Simulation summary

We ran MACE-MPA-0 (machine-learned potential) on hexagonal SnCuLu3Se7 [P63] (remark: doubtful; without LO-TO splitting) and found that its top zone-centre optical mode is 244 cm⁻¹. When Ti3NbRu2 [P4/mmm] is calculated with hybrid DFT (HSE06) (remark: without LO-TO splitting), the top zone-centre optical mode is 371 cm⁻¹. When Sr3Mg2Ag2Bi4 [P-3m1] is calculated with PET-MAD-S 1.6 (machine-learned potential) (remark: without LO-TO splitting), the top zone-centre optical mode is 229 cm⁻¹. When rhombohedral Al4PtCo2 [R-3m] is calculated with DFT-PBEsol (remark: without LO-TO splitting), the top zone-centre optical mode is 382 cm⁻¹. When ZnHg3TeSe3 [Cm] is calculated with PET-OMat-S+D3(BJ) (machine-learned potential) (remark: without LO-TO splitting), the top zone-centre optical mode is 192 cm⁻¹. We ran EAM (force field) on Co2NiAl3 [P3m1] (remark: without LO-TO splitting) and found that its top zone-centre optical mode is 308 cm⁻¹. When monoclinic VMn2S4 [C2/m] is calculated with SevenNet-0 (machine-learned potential) (remark: without LO-TO splitting), the top zone-centre optical mode is 302 cm⁻¹. When Ga4AlInN6 [R3] is calculated with DFT-PBEsol (remark: without LO-TO splitting), the top zone-centre optical mode is 702 cm⁻¹.